Calculated properties

r²SCAN+rVV10 gives the (112) facet of CuAu-I-type AsGa₂Sb an ionisation energy of 4.86 eV.